DFT results

Within r²SCAN on r²SCAN+rVV10 geometries, an O atom (in C4H12NO3Si; bonded to 2 O) of the adsorbed product of the step O-SiMe2(NMe2)* + O3 → O-SiMe(NMe2)(CH2-OOOH)* (earlier: SiMe2(NMe2)2 binds at O-H and loses NMe2 as HNMe2) on α-cristobalite SiO2(101) with 4.9 single silanols per nm² (coverage 0.61 per nm²) (remark: the product may have lower forms) is found to have an initial-state Bader charge of O (no core hole) of -0.06 e. Within r²SCAN on r²SCAN+rVV10 geometries, a surface O atom (bonded to 3 Y, and to Si of the adsorbate; level with the adsorbate-free surface's top heavy atom) beside the adsorbed product of the step O-H* + SiMe3(NMe2) → O-SiMe3* + HNMe2 on bixbyite (Ia-3) Y2O3 with a hydroxylated (111) face carrying bridging OH at an areal density of 3.1 nm⁻² (surface coverage 0.52 nm⁻²) (remark: the product may have lower forms) is found to have an initial-state Bader charge of O (no core hole) of -1.59 e and a final-state Bader charge of O, including the core-hole charge of -0.91 e. Within DFT-r2SCAN, interstitial N next to interstitial N in monoclinic HfO2 (P21/c) (charge +2, on the O site with 3 Hf at 2.04 to 2.14 Å, atom: O with 1 N at 1.31 Å and 3 Hf at 2.12 to 2.72 Å, 1.3 Å from the defect) is found to have a ground-state partial charge on oxygen from Bader analysis of -0.77 e and a defect-induced change in the Bader charge on oxygen of 0.52 e. Within DFT-r2SCAN, the vacancy–tantalum complex (v_Sn–Ta_Sn) in cassiterite (tin dioxide) (q = -3) is found to have an avg. Bader charge (2 O sites, 1.4 Å from defect center) of -1.14 e, a 2-atom average QTAIM charge for the lower-valued of 2 kinds of O site 2.6 Å from the defect centre of -1.29 e, a 2-atom average QTAIM charge for the higher-valued of 2 kinds of O site 2.6 Å from the defect centre of -1.18 e, a 2-atom average QTAIM charge for the lower-valued of 2 kinds of O site 3.5 Å from the defect centre of -1.30 e, a 2-atom average QTAIM charge for the higher-valued of 2 kinds of O site 3.5 Å from the defect centre of -1.24 e and a Bader partial charge q on one oxygen atom lying 4.0 Å from the defect center of -1.29 e. Within r²SCAN on r²SCAN+rVV10 geometries, a surface O atom (bonded to 3 Ir, and to Mg of the adsorbate; 0.1 Å above the adsorbate-free surface's top heavy atom) beside intact adsorbed MgCp2 on Ir(111), with a quarter layer of O in fcc hollows (2×2) (coverage 0.98 per nm²) (remark: partly dissociated, with a bond stretched by over 18%) is found to have an initial-state Bader charge of O (no core hole) of -1.01 e and a final-state Bader charge of O, including the core-hole charge of -0.74 e. Within r²SCAN on r²SCAN+rVV10 geometries, an O atom (bonded to C and Hf; one of 4 alike) of intact adsorbed Hf(OiPr)4 on (0001)-oriented α-Al2O3 with its surface hydroxylated to 15.3 bridging OH per nm² (surface coverage 0.73 nm⁻²) is found to have an initial-state Bader charge of O (no core hole) of -1.22 e, a final-state Bader charge of O, including the core-hole charge of -0.71 e, a Bader electron gain ΔN of the adsorbate in response to core ionization (overestimates the transferred charge) of 0.11 and a spread of the O 1s initial-state shifts across like atoms (highest minus lowest) of 0.13 eV. An O atom (in HO2; bonded to O, and to 2 Zr of the surface) of reacted H2O2 (split into HO2 (on Zr) and H (on O)) on pristine (-111) facet of m-ZrO2 (surface coverage 0.75 nm⁻²) was studied in r²SCAN on r²SCAN+rVV10 geometries (remark: other products may be lower; less sure, as electrons probably drifted into a level that the hole pulls down), where its final-state Bader charge of O, including the core-hole charge equals -0.34 e and its Bader electron gain ΔN of the adsorbate in response to core ionization (overestimates the transferred charge) equals 0.41.